DFT results

We ran r2SCAN+rVV10 on the band of the Zr-O stretch of OH bonded to Zr (the higher in wavenumber of 2 such; one mode per cell) at the reacting site before the step Zr-O-H* + Hf(NMe2)4 → Zr-O-Hf(NMe2)3* + HNMe2 (earlier: ZrCl4 binds at O-H and loses Cl as HCl, then H2O replaces the grafted group's Cl with OH, releasing HCl (three times)) on α-cristobalite SiO2(101) with 4.9 single silanols per nm² (1.6 nm² cell) and found that its mean length of the bonds involved in the stretch is 1.920 Å and its Cartesian interatomic force constant along the bond is 23.3 eV/Å².